Q: What does MACE-MPA-0 (machine-learned potential) give for GaAlAsP [Pmc21]?
A: The ΔE$_{mix}$ vs. Pmc21 GaAlAs$_{2}$ and Pmc21 GaAlP$_{2}$ is 3.533 meV/atom.

Task: estimate the WC result for Ga2Al2As3P [Pm].
Answer: ΔE$_{mix}$ vs. Pmc21 GaAlAs$_{2}$ and Pmc21 GaAlP$_{2}$ 5.126 meV/atom